First-principles data

[perturbation theory (r2SCAN)] tetragonal CsInTe2 [I-42d], temperature: 300, bands: hse06, carriers: electrons, doping: 19: ε_inf specified in the AMSET settings = 5.9
[perturbation theory (r2SCAN+U)] monoclinic CuAuO2 [P21/c], temperature: 600, bands: hse06, carriers: holes, doping: 19: ε_inf specified in the AMSET settings = 11.2
[perturbation theory (r2SCAN)] tetragonal Tl2InGaTe4 [I-42m], temperature: 600, bands: hse06, carriers: electrons, doping: 19: ε_inf specified in the AMSET settings = 11.4
[perturbation theory (r2SCAN)] tetragonal ordered Ga0.5Al0.5Sb [I-42d], temperature: 300, bands: hse06, carriers: electrons, doping: 19: ε_inf specified in the AMSET settings = 12.2
[perturbation theory (r2SCAN)] cubic Sn3As4 [P-43m], temperature: 900, bands: hse06, carriers: holes, doping: 19: ε_inf specified in the AMSET settings = 14.9